## Sn<sub>6</sub>PdBa<sub>2</sub> (space group Amm2)
r2SCAN meta-GGA results
calculated band gap: 0.0 eV

## Li3Mg4Ni (space group P4/mmm)
r2SCAN meta-GGA results
calculated band gap: 0.0 eV

## CdMgSi<sub>2</sub>P<sub>4</sub> (space group I-4)
r²SCANh results
calculated band gap: 2.2 eV

## Co<sub>3</sub>C<sub>2</sub>O<sub>10</sub>Se<sub>2</sub> (space group C2/m)
r²SCAN+rVV10 results
calculated band gap: 1.5 eV

## In<sub>2</sub>Zn<sub>5</sub>Te<sub>8</sub> (space group C2)
HSE06 hybrid DFT results
calculated band gap: 1.7 eV

## LaAsO3 (space group P21/m)
evGW0 results
calculated band gap: 5.3 eV

## GaKH<sub>4</sub> (space group Pnma)
HSE06 hybrid DFT results
calculated band gap: 6.2 eV

## Hf<sub>3</sub>CaO (space group Cmcm)
r2SCAN meta-GGA results
calculated band gap: 0.0 eV

## Ag<sub>3</sub>Hf (space group P4/nmm)
r²SCAN+D4 results
calculated band gap: 0.0 eV

## BaGa12O19 (space group P63mc)
HSE06 hybrid DFT results
calculated band gap: 4.1 eV

## BiLuS<sub>3</sub> (space group R3c)
HSE06 hybrid DFT results
calculated band gap: 2.6 eV

## SnBeCu<sub>2</sub>Te<sub>4</sub> (space group I-4)
r²SCANh results
calculated band gap: 0.8 eV